Computed values

r2SCAN+rVV10 gives a bilayer of WSiGeN4 (N-Si-N-W-N-Ge-N from the bottom) on MoSi2N4 in AbBcBbA CbBaBbC stacking (sites labeled bottom to top, uppercase for anions and lowercase for cations, strained to the same lattice parameter) (remark: not checked against measurements) an energy relative to AbBcBbA BaAcAaB stacking of 44.37 meV per unit cell, an interlayer spacing between the facing atomic planes of 3.128 Å, an electrostatic potential step (vacuum above minus below) of -556.0 mV, an interlayer shear mode of rigid layers of 8.7 cm-1, an interlayer breathing mode of rigid layers of 28.1 cm-1 and an electron transfer from the lower layer to the upper of -0.02 ×10¹² cm⁻².